DFT results

Crystal	Symmetry	System	Theory	Remark	Result
Sc₃SeS₂(001) slab	Immm	d_slab = 22.2 Å	MS-B86bl	-	DOS near EF (about ±0.2 eV) 0.600 states/eV per atom
Au₂GaSb(110) slab	I4̄2d	d_slab = 6.4 Å	HISS	-	DOS near EF (about ±0.2 eV) 0.288 states/eV per atom
LaIrAl₂	R3m	-	HISS+SOC	-	DOS near EF (about ±0.2 eV) 0.547 states/eV per atom; average Fermi velocity 4.453 10⁵ m/s
Ti₆In₂N(111) slab	Fm3̄m	d_slab = 4.8 Å	DFT-HSE06	-	DOS near EF (about ±0.2 eV) 1.494 states/eV per atom
Ag₃ZnIn₈(111) slab	Pm3̄m	d_slab = 3.8 Å	DFT-PBEsol	doubtful	DOS near EF (about ±0.2 eV) 0.220 states/eV per atom
PtAu4Ag4	I4/mmm	(001) surface, 6.2 Å film	HSEsol	doubtful: the k-mesh, or the interpolation on it, may be too coarse	DOS near EF (about ±0.2 eV) 0.280 states/eV per atom
YNiCuZn(112̄0) slab	R3m	d_slab = 6.2 Å	DFT-r2SCAN	-	DOS near EF (about ±0.2 eV) 0.483 states/eV per atom
Pt₂Ni₈Ga(100) slab	C2/m	d_slab = 12.3 Å	DFT-PBEsol	-	DOS near EF (about ±0.2 eV) 1.407 states/eV per atom; spin polarization near the Fermi level -48.93 %; highest spin moment of any atom 0.557 μ_B
La₂AgSi₂(010) slab	C2/m	d_slab = 6.6 Å	DFT-r2SCAN	-	DOS near EF (about ±0.2 eV) 0.714 states/eV per atom
CaPtAl	P6̄2m	-	MS1	-	DOS near EF (about ±0.2 eV) 0.446 states/eV per atom
HfZrCS(112̄0) slab	R3m	d_slab = 8.4 Å	r2SCAN+rVV10	-	DOS near EF (about ±0.2 eV) 0.379 states/eV per atom
B2 VRu	Pm-3m	(110) surface, 10.5 Å film	rVV10	-	DOS near EF (about ±0.2 eV) 1.258 states/eV per atom
Ge₃C	Imm2	-	DFT-HSE06	-	DOS near EF (about ±0.2 eV) 0.123 states/eV per atom
V₃W₃N₄(110) slab	P4mm	d_slab = 6.1 Å	r2SCAN+SOC	-	DOS near EF (about ±0.2 eV) 0.605 states/eV per atom
TiV2NiSi2	R-3m	-	DFT-PBEsol	-	DOS near EF (about ±0.2 eV) 1.075 states/eV per atom; G_Hill 30.95 GPa; Young's modulus (Voigt–Reuss–Hill average) 86.63 GPa; elastic stiffness c11 147.0 GPa; elastic stiffness c12 136.8 GPa; elastic stiffness c13 125.0 GPa
Au₂AgZn₄(101̄1) slab	R3̄m	d_slab = 7.4 Å	HSEsol	-	DOS near EF (about ±0.2 eV) 0.273 states/eV per atom
AuCu2Zn	Pmm2	(110) surface, 10.8 Å film	rVV10	-	DOS near EF (about ±0.2 eV) 0.351 states/eV per atom
LaPtGa₂	-	(001) slab, ≈9-Å-thick layer with the outermost Ga substituted by Al, indices in the ordered crystal's lattice basis	DFT-HSE06	-	DOS near EF (about ±0.2 eV) 0.736 states/eV per atom
Ag₅Cu	Amm2	-	DFT-PBEsol	-	DOS near EF (about ±0.2 eV) 0.292 states/eV per atom; G_Hill 32.52 GPa; Young's modulus (Voigt–Reuss–Hill average) 89.66 GPa; Voigt-Reuss-Hill Poisson ratio ν_VRH 0.379; polycrystalline longitudinal sound velocity 3.981 km/s; speed of sound (shear waves, polycrystal) 1.759 km/s
Zr3TiAs4	P3m1	(11-20) surface, 5.6 Å film	DFT-r2SCAN	-	DOS near EF (about ±0.2 eV) 0.475 states/eV per atom
NiCuZnAl(110) slab	P4mm	d_slab = 6.1 Å	DFT (LDA)	doubtful	DOS near EF (about ±0.2 eV) 0.391 states/eV per atom
ScAgSn	P6̄m2	-	DFT-HSE06	-	DOS near EF (about ±0.2 eV) 0.387 states/eV per atom; average Fermi velocity 6.970 10⁵ m/s
MgRh₂In(110) slab	Fm3̄m	d_slab = 4.4 Å	DFT-r2SCAN	doubtful	DOS near EF (about ±0.2 eV) 0.998 states/eV per atom
TiTaW2	F-43m	(110) surface, 4.5 Å film	DFT-HSE06	-	DOS near EF (about ±0.2 eV) 1.042 states/eV per atom
FeCo₅(101̄0) slab	P3̄m1	d_slab = 13.6 Å	DFT-PBEsol	doubtful: the cells may differ in a second way, such as a distortion that only some of them made, so their differences needn't come from the stated change	DOS near EF (about ±0.2 eV) 1.080 states/eV per atom; spin polarization near the Fermi level -45.09 %; highest spin moment of any atom 2.479 μ_B
VPd₂Zn	P4/mmm	-	r2SCAN+D3(BJ)	-	DOS near EF (about ±0.2 eV) 0.583 states/eV per atom; average Fermi velocity 4.135 10⁵ m/s
Mg₂Hf₂Pt₃(101̄1) slab	R3̄m	d_slab = 3.9 Å	r2SCAN+D3(BJ)-ATM	-	DOS near EF (about ±0.2 eV) 0.357 states/eV per atom
Pt₂Te(101̄0) slab	P6₃/mmc	d_slab = 13.5 Å	DFT-r2SCAN	doubtful	DOS near EF (about ±0.2 eV) 0.554 states/eV per atom
Ca2Pd4InSn	P-3m1	-	DFT-HSE06	-	DOS near EF (about ±0.2 eV) 0.377 states/eV per atom
Sr2Au3Al6	P-62m	(10-10) surface, 20.6 Å film	SG4	-	DOS near EF (about ±0.2 eV) 0.473 states/eV per atom
Ca2Pt2Ge	Fdd2	(100) surface, 4.9 Å film	DFT-r2SCAN	-	DOS near EF (about ±0.2 eV) 0.455 states/eV per atom
CoGa₂(001) slab	Cmcm	d_slab = 22.4 Å	HISS	-	DOS near EF (about ±0.2 eV) 0.232 states/eV per atom